Simulation summary

Crystal & Case & Theory & Remark & Result \\
\hline
amorphous HfO$_{2}$ with 6.7 OH/nm² & reaction [C5H7O2]* + HfCpCl3 → Cl* + [C5H7O2]Hf(C5H5)Cl2* (HfCpCl3 = trichloro(cyclopentadienyl)hafnium) at a full inhibitor layer of acetylacetone (enol) (bound by Hacac + OH* → C5H7O2* + H2O; 3.3 per nm²), less one molecule per cell,, surface cell area 1.19 nm² & r²SCAN+rVV10 & not checked against measurements; in the adsorbed product the ligand only bridges to the surface; one patch of a glass that a learned potential made & reaction energy from the separated reactants to the adsorbed products -0.48 eV \\
clean Cu(111) & reaction [C2H3O2]* + Ru(PhEt)(Et-chd) → [C2H3O2]Ru(PhEt)* + Et-chd (Ru(PhEt)(Et-chd) = (1-ethyl-1,4-cyclohexadiene)(ethylbenzene)ruthenium) at a full inhibitor layer of acetic acid (bound by AcOH → C2H3O2* + ½ H2; 6.7 per nm²), less one molecule per cell,, surface cell area 1.48 nm² & optB88-vdW//r²SCAN+rVV10 & not checked against measurements & reaction energy between isolated reactants and isolated products 1.43 eV \\
(110) face of tungsten with a half monolayer of atomic oxygen adsorbed in threefold hollow positions (2×1 periodicity) & reaction [C4H9S]* + MoCl5 → Cl* + [C4H9S]MoCl4 at a full inhibitor layer of butanethiol (bound by BuSH → C4H9S* + ½ H2; 5.3 per nm²), surface cell area 1.70 nm² & r²SCAN+rVV10 & not checked against measurements & reaction energy from the separated reactants to the adsorbed products -1.63 eV; reaction energy between isolated reactants and isolated products 0.01 eV \\
amorphous WO3 with 4.1 OH per nm² (a model of tungsten's native oxide) & reaction Mo(cht)(CO)3 → C10H7MoO3* + H* (by C-H scission; Mo(cht)(CO)3 = tricarbonyl(cycloheptatriene)molybdenum), 1.46 nm² cell & rev-vdW-DF2//r²SCAN+rVV10 & not checked against measurements; one patch of a glass that a learned potential made & reaction energy from the separated reactants to the adsorbed products 0.34 eV \\
α-cristobalite SiO$_{2}$(101) surface with 4.9 Cl atoms per nm² & reaction Cl* + MoOCl4 → MoOCl5* (bound by one of its O in the place of that Cl), surface cell area 1.63 nm² & ωB97M-V//r²SCAN+rVV10 & not checked against measurements & reaction energy from the separated reactants to the adsorbed products 0.26 eV \\
model Ru native oxide: disordered RuO$_{2}$ overlayer on Ru(0001), 3.8 OH per nm² & reaction Ru(chd)(CO)3 → Ru(chd)(CO)2* + CO* (Ru(chd)(CO)3 = tricarbonyl(1,3-cyclohexadiene)ruthenium), surface cell area 1.57 nm² & optB88-vdW//r²SCAN+rVV10 & not checked against measurements; its electronic state is in doubt; one patch of a glass that a learned potential made & reaction energy from the separated reactants to the adsorbed products -0.92 eV \\
AlN(0001), with NH2 on three in four of the top Al atoms and NH3 on the rest, carrying the product of N-H* + MoO2Br2 → N-MoO2Br* + HBr & reaction MoO2Br* + H2 → MoHO2* + HBr, 1.00 nm² cell & optB88-vdW//r²SCAN+rVV10 & not checked against measurements; the polar slab has an unscreened field; the precursor's own reaction is doubtful & reaction energy between isolated reactants and isolated products 1.51 eV \\
TiN(111) terminated by a full O overlayer where the next N plane would sit, with one H per three O & reaction O-H* + CoCp(CO)2 → O-Co(CO)2* + CpH (CoCp(CO)2 = dicarbonyl(cyclopentadienyl)cobalt), surface cell area 0.93 nm² & r²SCAN+rVV10 & not checked against measurements & reaction energy between isolated reactants and isolated products 0.67 eV \\
OH-covered wurtzite CoO(0001) (5.7 bridging OH/nm²) as a model for the native oxide on Co & reaction Ru(PhEt)(Et-chd) → Ru(PhEt)* + Et-chd (Ru(PhEt)(Et-chd) = (1-ethyl-1,4-cyclohexadiene)(ethylbenzene)ruthenium), surface cell area 1.40 nm² & r²SCAN+rVV10 & not checked against measurements & reaction energy from the separated reactants to the adsorbed products -0.49 eV; reaction energy between isolated reactants and isolated products 0.29 eV; reaction energy from the separated reactants to the separated products, with the surface annealed 0.10 eV; energy cost of desorbing the volatile by-product 0.78 eV \\
(2×1)-reconstructed Si(100) with each dimer capped by one NH$_{2}$ and one H (NH$_{2}$ groups all on the same side of the row) & reaction Si-H* + HfCl4 → Si-HfCl3* + HCl, surface cell area 1.18 nm² & HSE06-D3(BJ)//r²SCAN+rVV10 & not checked against measurements & reaction energy from the separated reactants to the adsorbed products 0.13 eV; reaction energy between isolated reactants and isolated products 0.52 eV; reaction energy from the separated reactants to the separated products, with the surface annealed 0.31 eV; energy cost of desorbing the volatile by-product 0.39 eV \\
clean Pt(111) & reaction C2H3O2* → CH3* + CO2 at a full inhibitor layer of acetic acid (bound by AcOH → C2H3O2* + ½ H2; 7.2 per nm²), surface cell area 1.67 nm² & RPBE//r²SCAN+rVV10 & r2SCAN+rVV10 missed its lab check on layers' densities and losses & energy of reaction to the adsorbed products -0.32 eV; reaction energy ΔE, products fully separated -0.52 eV; energy cost of desorbing the volatile by-product -0.20 eV \\
Si$_{0.5}$Ge$_{0.5}$(100)-(2×1) with the dangling bond of each dimer atom saturated by one H & reaction Ru(dmbd)(CO)3 → Ru(dmbd)(CO)2* + CO (Ru(dmbd)(CO)3 = tricarbonyl(2,3-dimethylbutadiene)ruthenium), surface cell area 1.22 nm² & ωB97M-V//r²SCAN+rVV10 & not checked against measurements; one random arrangement of the alloy & reaction energy from the separated reactants to the adsorbed products -0.07 eV; reaction energy between isolated reactants and isolated products 0.08 eV; energy cost of desorbing the volatile by-product 0.14 eV \\
(0001)-oriented hexagonal La$_{2}$O$_{3}$ with a hydroxyl-terminated surface carrying 10.0 OH sites per nm² & reaction O-H* + MoCl5 → O-MoCl4* + HCl at a full inhibitor layer of butanethiol (bound by BuSH + OH* → C4H9S* + H2O; 5.8 per nm²), less one molecule per cell,, surface cell area 1.20 nm² & HSE06-D3(BJ)//r²SCAN+rVV10 & not checked against measurements; the slab has a lower form; the surface has many forms, and lower ones may exist & reaction energy between isolated reactants and isolated products -0.97 eV \\
hydroxylated rutile SnO2(110), with 4.7 terminal OH and 4.7 bridging OH per nm² & reaction O-H* + MoCl5 → O-MoCl4* + HCl at a full inhibitor layer of (dimethylamino)trimethylsilane (bound by SiMe3(NMe2) + H* → SiC3H9* + C2H7N; 2.3 per nm²), 1.29 nm² cell & r²SCAN+rVV10 & not checked against measurements; sensitive to the slab's thickness & reaction energy between isolated reactants and isolated products 1.33 eV \\
clean Ru(0001) & reaction Ni(dmap)2 → C10H23N2NiO2* + H* (by C-H scission; Ni(dmap)2 = bis(1-dimethylamino-2-propoxo)nickel), surface cell area 1.57 nm² & optB88-vdW//r²SCAN+rVV10 & not checked against measurements; its electronic state is in doubt & ΔE, separated reactants → adsorbed products, annealed surface -3.60 eV \\
bare cubic TaN(100), distorted & reaction [C2H6N]* + HfCl4 → Cl* + [C2H6N]HfCl3 at a full inhibitor layer of bis(dimethylamino)dimethylsilane (bound by SiMe2(NMe2)2 → SiC4H12N* + C2H6N*; 1.3 per nm²), surface cell area 1.54 nm² & rev-vdW-DF2//r²SCAN+rVV10 & not checked against measurements; in the adsorbed product the ligand only bridges to the surface; its electronic state is in doubt; the ideal slab's distortion is peculiar to this cell & reaction energy from the separated reactants to the adsorbed products -0.05 eV \\